{"compound": "the gas-phase dissociation MoH → Mo + H", "method": "B2GP-PLYP-D3(BJ)//ωB97X-D3(BJ)", "remark": "not checked against measurements", "energy required to break the bond at T = 0 K [eV]": 2.32}
{"compound": "splitting of a free GeH2F2 molecule into neutral GeH2F and F fragments", "method": "ωB97M-V//ωB97X-D3(BJ)", "remark": "not checked against measurements", "energy required to break the bond at T = 0 K [eV]": 5.48}
{"compound": "the gas-phase dissociation Ga(allyl)3 → Ga(allyl)2 + allyl", "method": "r2SCAN-D4//ωB97X-D3(BJ)", "remark": "not checked against measurements", "energy required to break the bond at T = 0 K [eV]": 2.12}
{"compound": "gas-phase dissociation SiMe3(tBu) → SiMe2(tBu) + CH3", "method": "ωB97M-V//ωB97X-D3(BJ)", "remark": "not checked against measurements", "energy required to break the bond at T = 0 K [eV]": 4.03}